Computed values

Calculations on the recoil ejection of P from the surface of pristine GaP(110) (PKA: P with 3 P–Ga bonds to the surface, depth from topmost atom: 0.01 Å, E_PKA = 8.15 eV, direction: outward normal, cell: 1.25 nm², temperature: 0 K, one trajectory) with r²SCAN molecular dynamics yield a sphere-integrated magnetic moment on the P after 7.69 fs of 0.00 Bohr magnetons, a sphere-integrated magnetic moment on the P after 16.18 fs of 0.00 Bohr magnetons, a sphere-integrated magnetic moment on the P after 24.52 fs of 0.26 Bohr magnetons, a sphere-integrated magnetic moment on the P after 36.72 fs of 0.85 Bohr magnetons, a sphere-integrated magnetic moment on the P after 51.26 fs of 1.03 Bohr magnetons and a sphere-integrated magnetic moment on the P after 70.74 fs of 1.11 Bohr magnetons.